DFT results

1. MoCrAs$_3$P (space group Cm, #8): rMS-RPBEl (remark: doubtful: it includes the strain energy of another functional's geometry) ΔH$_{mix}$ relative to MoCrAs$_4$ (Cm) and MoCrP$_4$ (Cm) -7.572 meV atom⁻¹